When the Al-substituted Si dangling bond with N_2O back-bonds near the Si₄O₅N₂/Si(001) interface (depth in a-Si₄O₅N₂ = 1.9 Å, relative to interface 1) is calculated with r2SCAN meta-GGA (remark: one site in one model; not checked against measurements), the passivation reaction energy (negative if exothermic) exchanging atoms with fcc Al and Si (Fermi level at mid-gap of Si) is -1.70 eV.